Compound; Case; Functional; Remark; Ground-state IAO charge of Si [e]
SiO2/Si(001) system with nitrogen incorporation; "Si atom (bonded to 1 O at 1.64 Å, 1 F at 1.66 Å and 2 Si at 2.33 Å; bonded to the added F; 1.3 Å into the Si from the interface) at a regular Si-Si bond with added F (charge +1; 1.2 Å into the Si from the interface) in a stack"; HSE06; one small model of the interface; 1.06